At the HISS level, a Si dangling bond (backed by two Si and one Ge, a model of the Pb1 centre) near the interface of SiO2 on Si0.75Ge0.25(001) strained to the silicon lattice (1.0 Å into the Si0.75Ge0.25 from interface 1, total charge -1, reaction: Si-H + H in a bond of the channel → bare Si + H2) (remark: one path at one site in one model; the bonds that change differ from those named; the products have a lower arrangement; the same calculation in HSE06 missed its lab check) shows an energy of the final state relative to the neutral dangling bond alone, H2 in the gas and an electron at the conduction edge of Si0.75Ge0.25 of 0.09 eV.